* a-SiO$_{2}$ slab with a surface OH concentration of 4.1 per nm², reaction O-H* + O-Al(OH)2* → (O)2Al(OH)* + H2O (condensation; following O-H* + AlMe3 → O-AlMe2* + CH4 and then O-AlMe2* + H2O → O-AlMe(OH)* + CH4 and then O-AlMe(OH)* + H2O → O-Al(OH)2* + CH4; the grafted Al is bonded to one O and one OH of the surface), 1.45 nm² cell: r2SCAN+rVV10 (remark: one patch of a glass that a learned potential made) highest occupied level of the slab (after the step, with any gaseous product gone, relative to vacuum) -7.86 eV, lowest unoccupied level of the slab (after the step, with any gaseous product gone, relative to vacuum) -2.04 eV, change in the cell's outward dipole (after the step, with any gaseous product gone, from the surface before the step) 0.25 e Å